DFT results

r²SCAN run on CdAlON in Pmc2_1, no. 26 finished: lattice thermal conductivity along the most conductive direction at 300 K (BTE, r2SCAN) = 26.15 W/mK
r²SCAN run on Cd2BeTe3 in Cmc2_1, no. 36, temperature: 300 finished: lattice thermal conductivity along the most conductive direction at 300 K (BTE, r2SCAN) = 4.84 W/mK, directionally averaged lattice thermal conductivity κl at 300 K for a monoisotopic composition (Peierls–Boltzmann equation, r2SCAN) = 4.64 W/mK, 4ph scattering rate Γ_4ph normalised by the total rate for heat-carrying modes at 300 K (BTE with r2SCAN force constants) = 16.3 %, mean free path above which phonons carry half of the heat at 300 K (Boltzmann transport, r²SCAN) = 189.8 nm, κL along a at 300 K (BTE, r2SCAN) = 4.32 W/mK, b-axis κl at T = 300 K obtained by solving the BTE with the r²SCAN functional = 4.53 W/mK
r²SCAN run on Y3CrO6 in R-3, no. 148, temperature: 300, grain: 20 (remark: without scattering by spins) finished: lattice thermal conductivity along the most conductive direction at 300 K (BTE, r2SCAN) = 13.89 W/mK, directionally averaged lattice thermal conductivity κl at 300 K for a monoisotopic composition (Peierls–Boltzmann equation, r2SCAN) = 13.08 W/mK, κL along a at 300 K (BTE, r2SCAN) = 13.89 W/mK, b-axis κl at T = 300 K obtained by solving the BTE with the r²SCAN functional = 13.89 W/mK, phonon thermal conductivity along the c axis at 300 K from r2SCAN Boltzmann transport calculations = 11.42 W/mK
r2SCAN+rVV10 run on SrMg2P2 in P-3m1, no. 164 finished: lattice thermal conductivity along the most conductive direction at 300 K (BTE, r2SCAN) = 8.41 W/mK
r²SCAN run on Mg3HgTe4 in P-43m, no. 215 finished: lattice thermal conductivity along the most conductive direction at 300 K (BTE, r2SCAN) = 2.50 W/mK
r²SCAN run on CsPt2S3 in R-3m, no. 166 finished: lattice thermal conductivity along the most conductive direction at 300 K (BTE, r2SCAN) = 3.74 W/mK
r2SCAN+rVV10 run on Ag2HgSnTe4 in I-4, no. 82, temperature: 300 (remark: without scattering by electrons) finished: lattice thermal conductivity along the most conductive direction at 300 K (BTE, r2SCAN) = 0.62 W/mK, directionally averaged lattice thermal conductivity κl at 300 K for a monoisotopic composition (Peierls–Boltzmann equation, r2SCAN) = 0.59 W/mK, κL along a at 300 K (BTE, r2SCAN) = 0.62 W/mK, b-axis κl at T = 300 K obtained by solving the BTE with the r²SCAN functional = 0.62 W/mK, phonon thermal conductivity along the c axis at 300 K from r2SCAN Boltzmann transport calculations = 0.53 W/mK
r²SCAN run on ZnGa2S4 in P-42m, no. 111 finished: lattice thermal conductivity along the most conductive direction at 300 K (BTE, r2SCAN) = 16.70 W/mK
r²SCAN run on MgZnS2 in P-4m2, no. 115 finished: lattice thermal conductivity along the most conductive direction at 300 K (BTE, r2SCAN) = 18.92 W/mK
r²SCAN run on CuHg2GaS4 in I-4, no. 82 finished: lattice thermal conductivity along the most conductive direction at 300 K (BTE, r2SCAN) = 1.00 W/mK
r²SCAN run on beta-WSi2 finished: lattice thermal conductivity along the most conductive direction at 300 K (BTE, r2SCAN) = 17.89 W/mK
r²SCAN run on Mg4TiN4 in Cmcm, no. 63, temperature: 300 finished: lattice thermal conductivity along the most conductive direction at 300 K (BTE, r2SCAN) = 15.30 W/mK, directionally averaged lattice thermal conductivity κl at 300 K for a monoisotopic composition (Peierls–Boltzmann equation, r2SCAN) = 14.22 W/mK, 4ph scattering rate Γ_4ph normalised by the total rate for heat-carrying modes at 300 K (BTE with r2SCAN force constants) = 3.1 %, mean free path above which phonons carry half of the heat at 300 K (Boltzmann transport, r²SCAN) = 60.9 nm, κL along a at 300 K (BTE, r2SCAN) = 12.27 W/mK, b-axis κl at T = 300 K obtained by solving the BTE with the r²SCAN functional = 14.41 W/mK
r2SCAN+rVV10 run on Ag2MgGeTe4 in I-4, no. 82 finished: lattice thermal conductivity along the most conductive direction at 300 K (BTE, r2SCAN) = 0.93 W/mK
r²SCAN run on Ga2O3 in Pbcn, no. 60 finished: lattice thermal conductivity along the most conductive direction at 300 K (BTE, r2SCAN) = 10.11 W/mK
r²SCAN run on Al2GeS in I-42d finished: lattice thermal conductivity along the most conductive direction at 300 K (BTE, r2SCAN) = 17.46 W/mK
r²SCAN run on Al6MoO12 in R-3, no. 148 finished: lattice thermal conductivity along the most conductive direction at 300 K (BTE, r2SCAN) = 6.84 W/mK
r²SCAN run on Ca6HfO8 in Fm-3m finished: lattice thermal conductivity along the most conductive direction at 300 K (BTE, r2SCAN) = 7.54 W/mK
r²SCAN run on NaNb3O6 in Immm, no. 71, temperature: 300 (remark: without scattering by electrons) finished: lattice thermal conductivity along the most conductive direction at 300 K (BTE, r2SCAN) = 8.80 W/mK, directionally averaged lattice thermal conductivity κl at 300 K for a monoisotopic composition (Peierls–Boltzmann equation, r2SCAN) = 8.04 W/mK, κL along a at 300 K (BTE, r2SCAN) = 8.80 W/mK, b-axis κl at T = 300 K obtained by solving the BTE with the r²SCAN functional = 8.25 W/mK, phonon thermal conductivity along the c axis at 300 K from r2SCAN Boltzmann transport calculations = 7.04 W/mK
r²SCAN run on red ZnP2 finished: lattice thermal conductivity along the most conductive direction at 300 K (BTE, r2SCAN) = 20.57 W/mK
r²SCAN run on La2Zr2O7 in Fd-3m, no. 227 finished: lattice thermal conductivity along the most conductive direction at 300 K (BTE, r2SCAN) = 2.34 W/mK
r²SCAN run on Hg2ZnTe3 in Cc, no. 9 finished: lattice thermal conductivity along the most conductive direction at 300 K (BTE, r2SCAN) = 0.81 W/mK, κL/κL,bulk for a grain size of 50 nm (r2SCAN, 300 K) = 54.7 %
r2SCAN+rVV10 run on defect chalcopyrite CdAl2Te4 in I-4, no. 82 finished: lattice thermal conductivity along the most conductive direction at 300 K (BTE, r2SCAN) = 3.79 W/mK
r²SCAN run on Zn5TeSe4 in I-4m2, no. 119 finished: lattice thermal conductivity along the most conductive direction at 300 K (BTE, r2SCAN) = 12.89 W/mK
r²SCAN run on KAlSb4 in Pnma, no. 62 finished: lattice thermal conductivity along the most conductive direction at 300 K (BTE, r2SCAN) = 2.91 W/mK